First-principles data

HSE06 on r²SCAN geometries run on amorphous indium zinc oxide with an atomic In:Zn ratio of 1:2, O vacancy holding one H (charge 0; as H on metal; the missing O was bonded to 4 Zn; nearest metals Zn at 1.7 Å, Zn at 1.8 Å, Zn at 2.3 Å, Zn at 3.2 Å and Zn at 3.4 Å) (remark: not checked against measurements; a learned potential made the glass; this form is never the stable one in HSE06) finished: standard deviation of the whole ESR pattern from In, Ga and H hyperfine splittings = 594.8 mT, standard deviation of the whole ESR pattern from In, Ga and H hyperfine splittings (without the nucleus that adds most) = 5.0 mT, participation ratio of the spin (as a share of a cell of about 160 atoms) = 0.033
r²SCAN run on amorphous indium gallium oxide with an atomic In:Ga ratio of 1:2, O vacancy (charge +1; the missing O was bonded to 1 In and 2 Ga; nearest metals Ga at 1.7 Å, In at 1.9 Å, Ga at 2.3 Å, In at 2.7 Å and Ga at 3.5 Å) (remark: not checked against measurements; a learned potential made the glass; this form is never the stable one in HSE06) finished: standard deviation of the whole ESR pattern from In, Ga and H hyperfine splittings = 135.9 mT, standard deviation of the whole ESR pattern from In, Ga and H hyperfine splittings (without the nucleus that adds most) = 84.1 mT, participation ratio of the spin (as a share of a cell of about 180 atoms) = 0.037
r²SCAN run on amorphous gallium zinc oxide with an atomic Ga:Zn ratio of 1:1, O vacancy holding one H (charge 0; as H on metal; the missing O was bonded to 2 Ga and 2 Zn; nearest metals Zn at 1.9 Å, Zn at 2.0 Å, Ga at 2.4 Å, Ga at 2.4 Å and Zn at 3.1 Å) (remark: not checked against measurements; a learned potential made the glass; this form is never the stable one in HSE06) finished: standard deviation of the whole ESR pattern from In, Ga and H hyperfine splittings = 75.2 mT, standard deviation of the whole ESR pattern from In, Ga and H hyperfine splittings (without the nucleus that adds most) = 3.8 mT, participation ratio of the spin (as a share of a cell of about 160 atoms) = 0.042
LAK on r²SCAN geometries run on InGaZnO4 (amorphous), O vacancy (charge +1; the missing O was bonded to 3 In and 1 Zn; nearest metals Zn at 1.8 Å, In at 2.2 Å, In at 2.4 Å, In at 2.5 Å and Zn at 3.0 Å) (remark: not checked against measurements; a learned potential made the glass; this form is never the stable one in HSE06) finished: standard deviation of the whole ESR pattern from In, Ga and H hyperfine splittings = 60.1 mT, standard deviation of the whole ESR pattern from In, Ga and H hyperfine splittings (without the nucleus that adds most) = 10.4 mT, participation ratio of the spin (as a share of a cell of about 170 atoms) = 0.065
HSE06 on r²SCAN geometries run on amorphous In-Ga-Zn oxide (In:Ga:Zn = 1:4:1), O vacancy holding one H (charge 0; as H on metal; the missing O was bonded to 2 Ga; nearest metals Ga at 1.8 Å, Ga at 2.5 Å, Zn at 2.7 Å, Ga at 2.8 Å and Zn at 3.0 Å) (remark: not checked against measurements; a learned potential made the glass; this form is never the stable one in HSE06) finished: standard deviation of the whole ESR pattern from In, Ga and H hyperfine splittings = 115.2 mT, standard deviation of the whole ESR pattern from In, Ga and H hyperfine splittings (without the nucleus that adds most) = 25.4 mT, participation ratio of the spin (as a share of a cell of about 170 atoms) = 0.034
r²SCAN run on amorphous indium zinc oxide with an atomic In:Zn ratio of 1:1, O vacancy (charge +1; the missing O was bonded to 1 In and 2 Zn; nearest metals Zn at 1.7 Å, Zn at 2.0 Å, In at 2.4 Å, In at 3.4 Å and Zn at 3.6 Å) (remark: not checked against measurements; a learned potential made the glass; the structure isn't a minimum in HSE06; it may ionize in a larger cell; this form is never the stable one in HSE06) finished: standard deviation of the whole ESR pattern from In, Ga and H hyperfine splittings = 18.0 mT, standard deviation of the whole ESR pattern from In, Ga and H hyperfine splittings (without the nucleus that adds most) = 12.7 mT, participation ratio of the spin (as a share of a cell of about 160 atoms) = 0.054
HSE06 on r²SCAN geometries run on amorphous oxide with a metal composition of In:Ga:Zn = 1:3:2, O vacancy holding two H (charge +1; as one H on metal and a hydroxyl; the missing O was bonded to 2 Ga and 2 Zn; nearest metals Zn at 1.7 Å, Ga at 1.9 Å, Ga at 2.3 Å, Zn at 2.5 Å and Ga at 3.4 Å) (remark: not checked against measurements; a learned potential made the glass; it may ionize in a larger cell; this form is never the stable one in HSE06) finished: standard deviation of the whole ESR pattern from In, Ga and H hyperfine splittings = 61.8 mT, standard deviation of the whole ESR pattern from In, Ga and H hyperfine splittings (without the nucleus that adds most) = 32.6 mT, participation ratio of the spin (as a share of a cell of about 170 atoms) = 0.050
HSE06 on r²SCAN geometries run on amorphous gallium zinc oxide with an atomic Ga:Zn ratio of 5:1, interstitial H (charge 0; as H on metal; nearest metals Ga at 2.0 Å, Ga at 2.1 Å, Ga at 2.3 Å, Ga at 2.5 Å and Ga at 3.0 Å) (remark: not checked against measurements; a learned potential made the glass; this form is never the stable one in HSE06) finished: standard deviation of the whole ESR pattern from In, Ga and H hyperfine splittings = 21.3 mT, standard deviation of the whole ESR pattern from In, Ga and H hyperfine splittings (without the nucleus that adds most) = 7.2 mT, participation ratio of the spin (as a share of a cell of about 170 atoms) = 0.023
LAK on r²SCAN geometries run on amorphous gallium zinc oxide with an atomic Ga:Zn ratio of 2:1, O vacancy (charge +1; the missing O was bonded to 2 Ga and 1 Zn; nearest metals Ga at 1.9 Å, Zn at 2.0 Å, Ga at 2.2 Å, Ga at 3.2 Å and Ga at 3.5 Å) (remark: not checked against measurements; a learned potential made the glass; this form is never the stable one in HSE06) finished: standard deviation of the whole ESR pattern from In, Ga and H hyperfine splittings = 114.1 mT, standard deviation of the whole ESR pattern from In, Ga and H hyperfine splittings (without the nucleus that adds most) = 2.6 mT, participation ratio of the spin (as a share of a cell of about 170 atoms) = 0.030
LAK on r²SCAN geometries run on amorphous oxide with a metal composition of In:Ga:Zn = 3:1:2, O vacancy holding one H (charge 0; with one electron trapped on metals) (remark: not checked against measurements; a learned potential made the glass; such forms are almost never the stable ones; most sites may ionize in a larger cell) finished: standard deviation of the whole ESR pattern from In, Ga and H hyperfine splittings (mean over 4 sites) = 454.5 mT, standard deviation of the whole ESR pattern from In, Ga and H hyperfine splittings (lowest of 4 sites) = 65.9 mT, standard deviation of the whole ESR pattern from In, Ga and H hyperfine splittings (highest of 4 sites) = 768.5 mT, scatter (1σ) of the standard deviation of the whole ESR pattern from In, Ga and H hyperfine splittings (over 4 sites) = 324.2 mT
LAK on r²SCAN geometries run on Ga2O3 (amorphous), O vacancy holding one H (charge 0; as H on metal; the missing O was bonded to 4 Ga; nearest metals Ga at 1.6 Å, Ga at 2.0 Å, Ga at 2.2 Å, Ga at 2.2 Å and Ga at 3.3 Å) (remark: not checked against measurements; a learned potential made the glass; it may ionize in a larger cell; this form is never the stable one in HSE06) finished: standard deviation of the whole ESR pattern from In, Ga and H hyperfine splittings = 90.4 mT, standard deviation of the whole ESR pattern from In, Ga and H hyperfine splittings (without the nucleus that adds most) = 39.5 mT, participation ratio of the spin (as a share of a cell of about 180 atoms) = 0.045
LAK on r²SCAN geometries run on amorphous oxide with a metal composition of In:Ga:Zn = 1:2:1, O vacancy (charge +1; the missing O was bonded to 3 In and 1 Ga; nearest metals In at 2.4 Å, In at 2.4 Å, In at 2.6 Å, Ga at 2.9 Å and Zn at 3.1 Å) (remark: not checked against measurements; a learned potential made the glass; it may ionize in a larger cell; this form is never the stable one in HSE06) finished: standard deviation of the whole ESR pattern from In, Ga and H hyperfine splittings = 557.2 mT, standard deviation of the whole ESR pattern from In, Ga and H hyperfine splittings (without the nucleus that adds most) = 55.2 mT, participation ratio of the spin (as a share of a cell of about 170 atoms) = 0.043
HSE06 on r²SCAN geometries run on amorphous In-Ga-Zn oxide (In:Ga:Zn = 1:1:2), O vacancy holding one H (charge 0; as H on metal; the missing O was bonded to 1 In and 3 Zn; nearest metals Zn at 1.7 Å, In at 1.9 Å, Zn at 2.1 Å, Zn at 2.6 Å and Zn at 3.5 Å) (remark: not checked against measurements; a learned potential made the glass; it may ionize in a larger cell; this form is never the stable one in HSE06) finished: standard deviation of the whole ESR pattern from In, Ga and H hyperfine splittings = 663.7 mT, standard deviation of the whole ESR pattern from In, Ga and H hyperfine splittings (without the nucleus that adds most) = 18.1 mT, participation ratio of the spin (as a share of a cell of about 160 atoms) = 0.029
r²SCAN run on amorphous oxide with a metal composition of In:Ga:Zn = 5:1:6, interstitial H (charge 0; as H on metal; nearest metals Zn at 1.7 Å, Zn at 1.7 Å, In at 3.0 Å, Ga at 3.3 Å and Zn at 3.7 Å) (remark: not checked against measurements; a learned potential made the glass; the structure isn't a minimum in HSE06; this form is never the stable one in HSE06) finished: standard deviation of the whole ESR pattern from In, Ga and H hyperfine splittings = 10.9 mT, standard deviation of the whole ESR pattern from In, Ga and H hyperfine splittings (without the nucleus that adds most) = 5.3 mT, participation ratio of the spin (as a share of a cell of about 160 atoms) = 0.064
HSE06 on r²SCAN geometries run on amorphous indium gallium oxide with an atomic In:Ga ratio of 1:5, interstitial H (charge 0; as a hydroxyl; nearest metals Ga at 2.1 Å, Ga at 2.4 Å, In at 2.7 Å, Ga at 2.7 Å and Ga at 3.3 Å) (remark: not checked against measurements; a learned potential made the glass; this form is never the stable one in HSE06) finished: standard deviation of the whole ESR pattern from In, Ga and H hyperfine splittings = 119.9 mT, standard deviation of the whole ESR pattern from In, Ga and H hyperfine splittings (without the nucleus that adds most) = 9.0 mT, participation ratio of the spin (as a share of a cell of about 180 atoms) = 0.022
r²SCAN run on amorphous oxide with a metal composition of In:Ga:Zn = 2:3:1, interstitial H (charge 0; as H on metal; nearest metals Zn at 1.8 Å, Ga at 2.6 Å, Ga at 2.7 Å, Ga at 2.9 Å and Zn at 3.1 Å) (remark: not checked against measurements; a learned potential made the glass; this form is never the stable one in HSE06) finished: standard deviation of the whole ESR pattern from In, Ga and H hyperfine splittings = 18.7 mT, standard deviation of the whole ESR pattern from In, Ga and H hyperfine splittings (without the nucleus that adds most) = 2.4 mT, participation ratio of the spin (as a share of a cell of about 170 atoms) = 0.029
r²SCAN run on amorphous In-Ga-Zn oxide (In:Ga:Zn = 2:1:3), O vacancy holding one H (charge 0; as H on metal; the missing O was bonded to 2 In, 1 Ga and 1 Zn; nearest metals Zn at 2.1 Å, In at 2.2 Å, In at 2.2 Å, Ga at 2.2 Å and Zn at 3.4 Å) (remark: not checked against measurements; a learned potential made the glass; this form is never the stable one in HSE06) finished: standard deviation of the whole ESR pattern from In, Ga and H hyperfine splittings = 141.8 mT, standard deviation of the whole ESR pattern from In, Ga and H hyperfine splittings (without the nucleus that adds most) = 39.1 mT, participation ratio of the spin (as a share of a cell of about 160 atoms) = 0.060
HSE06 on r²SCAN geometries run on amorphous In-Zn oxide (In:Zn = 2:1), O vacancy (charge +1; the missing O was bonded to 2 In and 2 Zn; nearest metals In at 1.8 Å, Zn at 2.3 Å, Zn at 2.6 Å, In at 2.6 Å and Zn at 3.3 Å) (remark: not checked against measurements; a learned potential made the glass; it may ionize in a larger cell; this form is never the stable one in HSE06) finished: standard deviation of the whole ESR pattern from In, Ga and H hyperfine splittings = 463.8 mT, standard deviation of the whole ESR pattern from In, Ga and H hyperfine splittings (without the nucleus that adds most) = 13.4 mT, participation ratio of the spin (as a share of a cell of about 170 atoms) = 0.035
HSE06 on r²SCAN geometries run on amorphous oxide with a metal composition of In:Ga:Zn = 4:1:1, O vacancy (charge +1; the missing O was bonded to 4 In; nearest metals In at 1.8 Å, In at 2.1 Å, In at 2.2 Å, In at 2.6 Å and In at 3.6 Å) (remark: not checked against measurements; a learned potential made the glass; this form is never the stable one in HSE06) finished: standard deviation of the whole ESR pattern from In, Ga and H hyperfine splittings = 220.6 mT, standard deviation of the whole ESR pattern from In, Ga and H hyperfine splittings (without the nucleus that adds most) = 71.1 mT, participation ratio of the spin (as a share of a cell of about 170 atoms) = 0.060
LAK on r²SCAN geometries run on amorphous oxide with a metal composition of In:Ga:Zn = 1:1:4, O vacancy (charge +1; the missing O was bonded to 4 Zn; nearest metals Zn at 1.9 Å, Zn at 2.1 Å, Zn at 2.3 Å, Zn at 3.1 Å and In at 3.5 Å) (remark: not checked against measurements; a learned potential made the glass; this form is never the stable one in HSE06) finished: standard deviation of the whole ESR pattern from In, Ga and H hyperfine splittings = 4.9 mT, standard deviation of the whole ESR pattern from In, Ga and H hyperfine splittings (without the nucleus that adds most) = 1.9 mT, participation ratio of the spin (as a share of a cell of about 160 atoms) = 0.065
HSE06 on r²SCAN geometries run on amorphous indium zinc oxide with an atomic In:Zn ratio of 5:1, O vacancy (charge +1) (remark: not checked against measurements; a learned potential made the glass; such forms are almost never the stable ones; most sites may ionize in a larger cell) finished: standard deviation of the whole ESR pattern from In, Ga and H hyperfine splittings (mean over 10 sites) = 326.0 mT, standard deviation of the whole ESR pattern from In, Ga and H hyperfine splittings (lowest of 10 sites) = 193.1 mT, standard deviation of the whole ESR pattern from In, Ga and H hyperfine splittings (highest of 10 sites) = 463.2 mT, scatter (1σ) of the standard deviation of the whole ESR pattern from In, Ga and H hyperfine splittings (over 10 sites) = 95.1 mT
HSE06 on r²SCAN geometries run on amorphous oxide with a metal composition of In:Ga:Zn = 4:2:3, O vacancy (charge +1; the missing O was bonded to 1 In, 1 Ga and 1 Zn; nearest metals Ga at 1.9 Å, Zn at 2.4 Å, In at 2.5 Å, Zn at 2.9 Å and In at 3.5 Å) (remark: not checked against measurements; a learned potential made the glass; it may ionize in a larger cell; this form is never the stable one in HSE06) finished: standard deviation of the whole ESR pattern from In, Ga and H hyperfine splittings = 107.5 mT, standard deviation of the whole ESR pattern from In, Ga and H hyperfine splittings (without the nucleus that adds most) = 29.7 mT, participation ratio of the spin (as a share of a cell of about 170 atoms) = 0.027
HSE06 on r²SCAN geometries run on amorphous indium gallium oxide with an atomic In:Ga ratio of 3:1, O vacancy holding one H (charge 0; as H on metal; the missing O was bonded to 2 In and 1 Ga; nearest metals In at 2.0 Å, In at 2.1 Å, In at 3.4 Å, In at 3.5 Å and In at 3.7 Å) (remark: not checked against measurements; a learned potential made the glass; this form is never the stable one in HSE06) finished: standard deviation of the whole ESR pattern from In, Ga and H hyperfine splittings = 316.3 mT, standard deviation of the whole ESR pattern from In, Ga and H hyperfine splittings (without the nucleus that adds most) = 153.3 mT, participation ratio of the spin (as a share of a cell of about 180 atoms) = 0.037
r²SCAN run on amorphous In2O3, O vacancy (charge +1; the missing O was bonded to 4 In; nearest metals In at 2.0 Å, In at 2.3 Å, In at 2.4 Å, In at 2.8 Å and In at 4.0 Å) (remark: not checked against measurements; a learned potential made the glass; it may ionize in a larger cell; this form is never the stable one in HSE06) finished: standard deviation of the whole ESR pattern from In, Ga and H hyperfine splittings = 341.5 mT, standard deviation of the whole ESR pattern from In, Ga and H hyperfine splittings (without the nucleus that adds most) = 38.6 mT, participation ratio of the spin (as a share of a cell of about 180 atoms) = 0.052
HSE06 on r²SCAN geometries run on amorphous In-Ga-Zn oxide (In:Ga:Zn = 3:1:1), O vacancy holding one H (charge 0; as H on metal; the missing O was bonded to 3 In and 1 Ga; nearest metals Ga at 1.6 Å, In at 2.3 Å, In at 2.5 Å, In at 3.6 Å and Ga at 3.8 Å) (remark: not checked against measurements; a learned potential made the glass; it may ionize in a larger cell; this form is never the stable one in HSE06) finished: standard deviation of the whole ESR pattern from In, Ga and H hyperfine splittings = 148.6 mT, standard deviation of the whole ESR pattern from In, Ga and H hyperfine splittings (without the nucleus that adds most) = 29.5 mT, participation ratio of the spin (as a share of a cell of about 170 atoms) = 0.026
HSE06 on r²SCAN geometries run on amorphous oxide with a metal composition of In:Ga:Zn = 1:3:6, O vacancy (charge +1; the missing O was bonded to 1 Ga and 3 Zn; nearest metals Ga at 1.8 Å, Zn at 1.9 Å, Zn at 2.1 Å, Zn at 2.6 Å and Zn at 3.3 Å) (remark: not checked against measurements; a learned potential made the glass; this form is never the stable one in HSE06) finished: standard deviation of the whole ESR pattern from In, Ga and H hyperfine splittings = 23.3 mT, standard deviation of the whole ESR pattern from In, Ga and H hyperfine splittings (without the nucleus that adds most) = 2.1 mT, participation ratio of the spin (as a share of a cell of about 150 atoms) = 0.067
HSE06 on r²SCAN geometries run on amorphous indium zinc oxide with an atomic In:Zn ratio of 1:5, interstitial H (charge 0; as H on metal; nearest metals Zn at 1.8 Å, In at 2.0 Å, Zn at 2.8 Å, Zn at 2.9 Å and Zn at 3.0 Å) (remark: not checked against measurements; a learned potential made the glass; the structure isn't a minimum in HSE06; this form is never the stable one in HSE06) finished: standard deviation of the whole ESR pattern from In, Ga and H hyperfine splittings = 27.9 mT, standard deviation of the whole ESR pattern from In, Ga and H hyperfine splittings (without the nucleus that adds most) = 17.2 mT, participation ratio of the spin (as a share of a cell of about 150 atoms) = 0.039
HSE06 on r²SCAN geometries run on amorphous oxide with a metal composition of In:Ga:Zn = 3:2:1, O vacancy (charge +1; the missing O was bonded to 2 In, 1 Ga and 1 Zn; nearest metals Ga at 2.0 Å, Zn at 2.5 Å, In at 2.7 Å, In at 3.1 Å and In at 3.6 Å) (remark: not checked against measurements; a learned potential made the glass; it may ionize in a larger cell; this form is never the stable one in HSE06) finished: standard deviation of the whole ESR pattern from In, Ga and H hyperfine splittings = 90.9 mT, standard deviation of the whole ESR pattern from In, Ga and H hyperfine splittings (without the nucleus that adds most) = 42.3 mT, participation ratio of the spin (as a share of a cell of about 170 atoms) = 0.030
LAK on r²SCAN geometries run on amorphous In-Ga-Zn oxide (In:Ga:Zn = 2:1:1), O vacancy (charge +1; the missing O was bonded to 3 In; nearest metals In at 1.8 Å, In at 2.1 Å, In at 2.3 Å, In at 3.1 Å and Ga at 3.3 Å) (remark: not checked against measurements; a learned potential made the glass; it may ionize in a larger cell; this form is never the stable one in HSE06) finished: standard deviation of the whole ESR pattern from In, Ga and H hyperfine splittings = 341.9 mT, standard deviation of the whole ESR pattern from In, Ga and H hyperfine splittings (without the nucleus that adds most) = 74.8 mT, participation ratio of the spin (as a share of a cell of about 170 atoms) = 0.059
LAK on r²SCAN geometries run on amorphous gallium zinc oxide with an atomic Ga:Zn ratio of 1:5, O vacancy (charge +1; the missing O was bonded to 4 Zn; nearest metals Zn at 1.8 Å, Zn at 2.3 Å, Zn at 2.5 Å, Zn at 2.7 Å and Zn at 3.1 Å) (remark: not checked against measurements; a learned potential made the glass; it may ionize in a larger cell; this form is never the stable one in HSE06) finished: standard deviation of the whole ESR pattern from In, Ga and H hyperfine splittings = 4.1 mT, standard deviation of the whole ESR pattern from In, Ga and H hyperfine splittings (without the nucleus that adds most) = 2.3 mT, participation ratio of the spin (as a share of a cell of about 150 atoms) = 0.053